Ga2In6SbAs7 [Amm2]; DFT (PBEsol); GaIn<sub>3</sub>As<sub>4</sub>–GaIn<sub>3</sub>Sb<sub>4</sub> mixing energy (Pmm2 endmembers as reference): 4.813 meV per atom